Calculated properties

Calculations on a (010) slab of Ca3 O4 Sr1 (C2/m, monoclinic) (5.2 Å thick film) with PBE+D3 (remark: doubtful: it includes the strain energy of another functional's geometry) yield a surface energy of 1.80 J/m². Calculations on a (001) slab of rutile TiO₂ (P4₂/mnm, tetragonal) (5.8 Å thick film) with DFT-PBEsol (remark: doubtful: it includes the strain energy of another functional's geometry) yield a surface energy of 1.11 J/m². Measurements on TiO2 (rutile, P42/mnm) find a mean surface energy of 2.2 J/m² (anhydrous surface). With vdW-DF-cx, we obtain for a (100) slab of La1 Li1 Sb2 (P4/nmm, tetragonal) (4.3 Å thick film) (remark: doubtful: it includes the strain energy of another functional's geometry) a surface energy of 1.02 J/m². Calculations on a (100) slab of Ge1 Si1 Ti2 (C2/m, monoclinic) (6.5 Å thick film) with PET-OMAD-S (machine-learned potential) yield a surface energy of 1.13 J/m². Calculations on a (112̄0) slab of Mn1 Sb1 (P6₃/mmc, hexagonal) (4.0 Å thick film) with DFT-PBEsol yield a surface energy of 0.93 J/m². Calculations on the (11-20) surface of Sn2PbSeTe2 (P3m1) (8.8 Å film) with DFT-PBEsol yield a surface energy of 0.33 J/m². With DFT-PBEsol, we obtain for the (10-11) surface of Ni3S2 (R32) (12.0 Å film) a surface energy of 0.90 J/m². With WC, we obtain for a (110) slab of Co1 Ru1 Si2 (P4/mmm, tetragonal) (4.1 Å thick film) (remark: doubtful: it includes the strain energy of another functional's geometry) a surface energy of 1.67 J/m². Calculations on a (110) slab of chalcopyrite MgSiN₂ (4.9 Å thick film) with DFT-PBEsol yield a surface energy of 2.22 J/m². With DFT-PBE, we obtain for a (010) slab of Al2 As5 Ga1 In2 (Cm, monoclinic) (8.4 Å thick film) a surface energy of 0.54 J/m². With DFT-PBEsol, we obtain for the (100) surface of HfO2 (P42/nmc) (8.9 Å film) a surface energy of 1.64 J/m². Calculations on a (010) slab of Al1 B2 N3 (Cm, monoclinic) (7.9 Å thick film) with PET-MAD-S 1.6 (machine-learned potential) yield a surface energy of 1.52 J/m². Calculations on a (110) slab of zincblende CdSe (6.5 Å thick film) with DFT (LDA) (remark: doubtful: it includes the strain energy of another functional's geometry) yield a surface energy of 0.46 J/m². Calculations on a (010) slab of Ir1 Pd2 Rh1 (C2/m, monoclinic) (4.1 Å thick film) with DFT (LDA) (remark: doubtful: it includes the strain energy of another functional's geometry) yield a surface energy of 2.95 J/m². With DFT-PBEsol, we obtain for a (001) slab of Re1 W2 (Fmmm, orthorhombic) (6.6 Å thick film) a surface energy of 3.64 J/m². Calculations on the (11-20) surface of C2Si (P3m1) (7.4 Å film) with MACE-MPA-0 (machine-learned potential) yield a surface energy of 1.28 J/m². Calculations on the (11-20) surface of KMgAs (P63mc) (4.5 Å film) with revTPSS (remark: doubtful: it includes the strain energy of another functional's geometry) yield a surface energy of 0.39 J/m². Calculations on the (0001) surface of beta-Si3N4 (P63/m) (5.8 Å film) with AM05 (remark: doubtful: it includes the strain energy of another functional's geometry) yield a surface energy of 2.82 J/m². When Si3N4 (phase not stated) is measured, the mean surface energy is 1.8 J/m² (powder, clean, not oxidised). With DFT-PBE, we obtain for a (100) slab of Al1 In4 P5 (I4̄, tetragonal) (18.5 Å thick film) a surface energy of 0.88 J/m². Calculations on a (010) slab of As1 Fe1 S1 (P2₁/c, monoclinic) (11.2 Å thick film) with DFT-PBE (remark: doubtful: it includes the strain energy of another functional's geometry) yield a surface energy of 1.18 J/m². With DFT-PBE, we obtain for the (100) surface of GeSc2S4 (I-4m2) (5.2 Å film) (remark: doubtful: it includes the strain energy of another functional's geometry) a surface energy of 0.17 J/m². Calculations on the (001) surface of Ni (Fm-3m) (3.5 Å film) with DFT-PBE yield a surface energy of 2.20 J/m². When Ni (Fm-3m) is measured, the mean surface energy is 2.28 J/m². Calculations on the (101) surface of Th2Al (I4/mcm) (6.7 Å film) with MACE-MPA-0 (machine-learned potential) yield a surface energy of 1.12 J/m². With DFT-PBEsol, we obtain for a (010) slab of Ca1 Hf1 Si2 (Amm2, orthorhombic) (10.0 Å thick film) (remark: doubtful: it includes the strain energy of another functional's geometry) a surface energy of 1.77 J/m².